DFT results

crystal, system, functional, remark, initial-state chemical shift of the O 1s binding energy from its mean in the defect-free film [eV], "O 1s binding energy shift in the initial-state approximation, relative to the same atom without the defect [eV]"
melt-quenched amorphous InGaZnO4 (quench rate 3 K/ps), "O atom (bonded to 1 In, 1 Ga and 1 Zn; 3.80 Å from the defect) at an O vacancy holding two H (charge 0; as two H on metals; the missing O was bonded to 2 In and 1 Zn; nearest metals In at 2.0 Å, In at 2.1 Å, Zn at 2.2 Å, Ga at 2.9 Å and Zn at 3.3 Å)", r²SCAN, not checked against measurements; a learned potential made the glass; with the core hole its sign may differ, -0.52, -0.18